## aqueous cleavage of the Si-Si bond of SiH2-SiH2 in the ring SiH2(SiH2)4 (a cluster model of amorphous silicon) by water, pure water, 3 explicit water molecules added, direct reaction, no adduct formed
ωB97M-V/SMD//B3LYP-D4 results
remark: this method missed its lab check
gas-phase electronic contribution to ΔG‡ at 25 °C: 134.7 kJ mol⁻¹
implicit-solvent correction to the activation free energy at 25 °C: -59.7 kJ mol⁻¹
ΔZPE term of the free-energy barrier ΔG‡ at 25 °C: -4.6 kJ mol⁻¹
thermal contribution to the activation enthalpy (excluding zero-point energy) at 25 °C: -1.1 kJ mol⁻¹
entropic barrier −TΔS‡ at 25 °C: 46.9 kJ mol⁻¹

## aqueous cleavage of the Si-O bond of Si(OSi(OH)3)F2-OSi(OH)3 (a cluster model of SiO2) by HF2⁻, microsolvated by 3 extra waters, 1 mol/L etchant, associative route
ωB97M-V/SMD//B3LYP-D4 results
remark: this method missed its lab check
gas-phase electronic contribution to ΔG‡ at 25 °C: 62.4 kJ mol⁻¹
implicit-solvent correction to the activation free energy at 25 °C: -42.6 kJ mol⁻¹
ΔZPE term of the free-energy barrier ΔG‡ at 25 °C: 1.9 kJ mol⁻¹
thermal contribution to the activation enthalpy (excluding zero-point energy) at 25 °C: -4.5 kJ mol⁻¹
entropic barrier −TΔS‡ at 25 °C: 10.0 kJ mol⁻¹

## the aqueous cleavage of the Si-O bond of Si(CH3)2-O in the ring Si(CH3)2O(SiH2O) (a cluster model of a low-k organosilicate) by water, 3 further explicit waters, in pure water, associative path
ωB97M-V/SMD//B3LYP-D4 results
remark: this method missed its lab check
gas-phase electronic contribution to ΔG‡ at 25 °C: 38.8 kJ mol⁻¹
implicit-solvent correction to the activation free energy at 25 °C: -38.4 kJ mol⁻¹
ΔZPE term of the free-energy barrier ΔG‡ at 25 °C: 8.0 kJ mol⁻¹
thermal contribution to the activation enthalpy (excluding zero-point energy) at 25 °C: -1.0 kJ mol⁻¹
entropic barrier −TΔS‡ at 25 °C: 45.4 kJ mol⁻¹

## Si(OSiH₃)₂(SiH₃)-H + H₂O₂ + HCl reaction in water oxidizing the Si-H bond (cluster model of silicon's native oxide), 3 more explicit waters, c(etchant) = 1 mol/L, etchant preassembled, oxidation in one step
ωB97M-V/SMD//B3LYP-D4 results
remark: this method missed its lab check
gas-phase electronic contribution to ΔG‡ at 25 °C: 97.8 kJ mol⁻¹
implicit-solvent correction to the activation free energy at 25 °C: -29.1 kJ mol⁻¹
ΔZPE term of the free-energy barrier ΔG‡ at 25 °C: 0.5 kJ mol⁻¹
thermal contribution to the activation enthalpy (excluding zero-point energy) at 25 °C: -0.6 kJ mol⁻¹
entropic barrier −TΔS‡ at 25 °C: 57.5 kJ mol⁻¹

## Si–Ge bond oxidation in SiH₂(GeH₃)-GeH₃ (SiGe model cluster) by aqueous HO₂⁻, multi-step oxidation in 1 M etchant, no added explicit water molecules
ωB97M-V/SMD//B3LYP-D4 results
remark: this method missed its lab check; another path, with a much lower barrier, may be taken instead; with so few waters the barrier may be far off; ωB97M-V's barriers for Ge and SiGe are far above those from measured etch rates
gas-phase electronic contribution to ΔG‡ at 25 °C: 29.8 kJ mol⁻¹
implicit-solvent correction to the activation free energy at 25 °C: 5.4 kJ mol⁻¹
ΔZPE term of the free-energy barrier ΔG‡ at 25 °C: -3.6 kJ mol⁻¹
thermal contribution to the activation enthalpy (excluding zero-point energy) at 25 °C: -1.7 kJ mol⁻¹
entropic barrier −TΔS‡ at 25 °C: 4.0 kJ mol⁻¹

## cleavage of the In-O bond of an In(OH)₂(H₂O)-OGa(OH)₂(H₂O) model cluster (oxide of In, Ga, Zn or Sn, e.g. IGZO, ITO) by HCl in water, explicit solvation by 3 extra waters, 1 molar etchant in preassociated form, bond from metal to entering group formed first
ωB97M-V/SMD//B3LYP-D4 results
remark: this method missed its lab check; the metal has fewer neighbors than in many solids, so may react far more easily than its film; the metal may hold too few waters; ωB97M-V's barriers on metals are below measured ones; forms with a further bridge, which can be much lower, were left out
gas-phase electronic contribution to ΔG‡ at 25 °C: 10.0 kJ mol⁻¹
implicit-solvent correction to the activation free energy at 25 °C: 28.0 kJ mol⁻¹
ΔZPE term of the free-energy barrier ΔG‡ at 25 °C: -3.0 kJ mol⁻¹
thermal contribution to the activation enthalpy (excluding zero-point energy) at 25 °C: -2.7 kJ mol⁻¹
entropic barrier −TΔS‡ at 25 °C: 4.5 kJ mol⁻¹

## aqueous oxidation of the Si-H bond of SiH₂(GeH₃)-H (a SiGe cluster model) by peracetic acid with HF, stepwise oxidation mechanism, with 3 additional explicit waters, etchant as a preformed complex at 1 M
ωB97M-V/SMD//B3LYP-D4 results
remark: this method missed its lab check
gas-phase electronic contribution to ΔG‡ at 25 °C: 115.3 kJ mol⁻¹
implicit-solvent correction to the activation free energy at 25 °C: -22.1 kJ mol⁻¹
ΔZPE term of the free-energy barrier ΔG‡ at 25 °C: -0.6 kJ mol⁻¹
thermal contribution to the activation enthalpy (excluding zero-point energy) at 25 °C: 1.3 kJ mol⁻¹
entropic barrier −TΔS‡ at 25 °C: 45.8 kJ mol⁻¹

## aqueous cleavage of the Si-O bond of Si(OH)3-OC2H5 (a cluster model of deposited SiO2) by HF with H3O⁺, extra explicit H2O: 3, etchant: 1 mol/L, preassociated, mechanism: associative
ωB97M-V/SMD//B3LYP-D4 results
remark: this method missed its lab check
gas-phase electronic contribution to ΔG‡ at 25 °C: -70.3 kJ mol⁻¹
implicit-solvent correction to the activation free energy at 25 °C: 56.5 kJ mol⁻¹
ΔZPE term of the free-energy barrier ΔG‡ at 25 °C: 13.9 kJ mol⁻¹
thermal contribution to the activation enthalpy (excluding zero-point energy) at 25 °C: -3.1 kJ mol⁻¹
entropic barrier −TΔS‡ at 25 °C: 62.7 kJ mol⁻¹